[r²SCAN+rVV10] PbBaOI₂ in C2/m: magnetic moment = 0.00 μB per atom
[r2SCAN meta-GGA] NiNbSi in Pnma: formation energy = -0.76 eV per atom
[HSE06 with charged-cell correction] 10^19.4 cm⁻³ Nb-doped MoS₂ from growth at 1100 °C and anion share 0.9: acceptor level = 0.167 eV
[r2SCAN meta-GGA] Pu2Ni3Al in R-3m: formation energy = -0.38 eV per atom
[r2SCAN meta-GGA] Cs₄GeO₄ in P1̄: magnetic moment = 0.00 μB per atom
[r²SCAN+rVV10] Zn₄B₆O₁₂S in I4̄3m: calculated band gap = 5.34 eV
[optB86b-vdW] Cs2NaTlF6 in Fm-3m: volume = 18.4 Å³ per atom
[PBEsol] HfO2: polar orthorhombic HfO2 with 2 La and 2 H added, and 2 Hf and 1 O removed, in charge state −2, structure 4ddb76: energy from the start = -4.14 eV
[r2SCAN meta-GGA] KPaO3 in Pm-3m, (100) surface, another cut (remark: may be polar): surface energy = 1.43 J/m²
[r2SCAN meta-GGA] LaPt2Si2 in P4/nmm, (112) surface: surface energy = 1.26 J/m²
[HSE06 hybrid DFT] wittichenite Cu₃BiS₃: calculated band gap = 1.60 eV; vs experiment: band gap 1.2 eV (indirect, approximate, optical absorption)
[PBEsol] Si: the Si(001) surface with 1 P and 2 H added, and 2 Si removed, structure 5aed02: energy from the start = -0.61 eV
[r2SCAN meta-GGA] chalcopyrite CuBS₂: volume = 14.1 Å³ per atom
[DFT (PBE)] Zn₂CuTe₃ in Cmc2₁, (021)-oriented surface: surface energy = 0.31 J/m²
[r²SCAN+U] MnCu₂BaO₆ in R3̄ (remark: the magnetic order is undecided): magnetic moment = 0.10 μB per atom
[r²SCAN+rVV10] SnGaLiO₄ in P4₁22: volume = 11.1 Å³ per atom